Calculated properties

Calculations on In3Pd5 (Pbam, No. 55) with DFT-r2SCAN yield a formation energy of -0.58 eV/atom.